Calculated properties

PBEsol+D3(BJ) predicts that a (010)-oriented ordered In0.6Ga0.4As0.2Sb0.8 surface [Cm] (6.7 Å film) has an electron affinity of 4.38 eV.
HSE06 hybrid DFT gives Ag2Zn2AlGaSe6 [P1] a formation energy of -0.72 eV/atom.
MACE-MPA-0 (machine-learned potential) predicts that As substituting for Ge (site 3 of 3) in ZrCo6Ge6 [Immm] (1 in 12) has a substitution energy of 0.24 eV.
HSE06 hybrid DFT gives a Gd-on-La substitution in LaCoC [P42/mmc] (1 in 8) (remark: doubtful: the cells may be in different spin or electronic states, so their differences needn't come from the stated change) a density of states within about 0.4 eV of the Fermi level of 0.259 states/eV per atom and a net spin moment of the cell of 18.77 μB.
GGA-PBEsol predicts that a (11-20)-oriented BaMg2Au surface [R3m] (9.6 Å film) has a density of states within about 0.2 eV of the Fermi level of 0.771 states/eV per atom.
r2SCAN meta-GGA predicts that ordered Ge0.5Si0.5O2 [P-421m] has a volume of 8.5 Å³/atom.
HSE06 hybrid DFT gives a Te-on-Se substitution in Pd3Se4 [I41/amd] (1 in 16) a density of states within about 0.4 eV of the Fermi level of 0.342 states/eV per atom.
HSE06 hybrid DFT gives CaZn3Ge2 [C2/m] (remark: doubtful: it includes the strain energy of another functional's geometry) a formation energy of -0.23 eV/atom.